Simulation summary

crystal & space group & case & functional & remark & total magnetic moment per atom [Bohr magnetons per atom] \\
\hline
Co$_{2}$Pd$_{3}$Ni & P1 & - & hybrid DFT (HSE06) & - & 1.02 \\
YScCu & - & (110)-oriented film, ~12 Å thick, indexed on the ordered crystal's axes, outermost Cu replaced by Pd & DFT-PBEsol & - & 0.06 \\
Ni$_{5}$Al (10-10) surface & P-62m & 7.4 Å thick & DFT-PBEsol & - & 0.28 \\
Hf2TiGa2 & P4/mbm & (100) surface, 3.5 Å film & hybrid DFT (HSE06) & - & 0.65 \\
La2ZnVO6 & R-3 & (11-20) surface, 11.1 Å film & hybrid DFT (HSE06) & - & 0.10 \\
U$_{4}$SbPN$_{4}$ & Cmmm & - & hybrid DFT (HSE06) & - & 0.60 \\
CrFe$_{5}$Ni$_{6}$ (100) surface & C2/m & 12.1 Å thick & DFT-PBEsol & doubtful & 1.10 \\
MoVSe$_{2}$Te$_{2}$ & Pm & - & optB86b-vdW & - & 0.09 \\
Cs2MnBr6 & - & (111) film, about 12 Å thick (on the ordered crystal's own axes), with K for the outermost Cs & DFT (LDA) & - & 0.33 \\
MgRuO$_{4}$ & I4$_{1}$/a & - & hybrid DFT (HSE06) & - & 0.33 \\
NiGaF$_{6}$ (10-10) surface & R-3 & 7.1 Å thick & BEEF-vdW & - & 0.23 \\
PrCuSb$_{2}$ (100) surface & P4/nmm & 4.3 Å thick & PBEsol+SOC & - & 0.59 \\
Pt$_{4}$Ni$_{3}$Sn (100) surface & I4/mmm & 9.7 Å thick & hybrid DFT (HSE06) & doubtful: the cells may be in different spin or electronic states, so their differences needn't come from the stated change & 0.48 \\
HfTiMnRh (110) surface & P4mm & 10.9 Å thick & r2SCAN+rVV10 & doubtful & 0.26 \\
FeCo$_{2}$Ni$_{2}$ (10-11) surface & R-3m & 4.2 Å thick & DFT (r2SCAN) & - & 1.64 \\
CaRuO$_{3}$ (001) surface & Pnma & 7.9 Å thick & DFT (r2SCAN) & - & 0.40 \\
Fe$_{3}$Ni$_{2}$ (100) surface & Pmna & 8.0 Å thick & DFT-PBEsol & - & 1.85 \\
Co$_{2}$TeO$_{3}$Cl$_{2}$ & P2$_{1}$/m & nanosheet, 1-layer slab & rVV10 & - & 0.75 \\
IrCoNiAl$_{3}$ & Amm2 & - & hybrid DFT (HSE06) & - & 0.24 \\
Co2PdNi4 & R3m & (11-20) surface, 3.8 Å film & DFT-PBEsol & - & 1.02 \\
Cr3Co & - & (001) film, about 8 Å thick ({110} on the underlying cubic axes) & DFT (r2SCAN) & doubtful & 0.86 \\
PrAsTe & Pnma & - & hybrid DFT (HSE06) & - & 0.67 \\
Cl$_{6}$InNiRb & P312 & (11$\bar{2}$0) surface plane, 6.3 Å thick layer & DFT-PBEsol & - & 0.22 \\
AgCoF$_{4}$ (010) surface & Cmmm & 14.5 Å thick & vdW-DF2 & not the ground state & 0.44 \\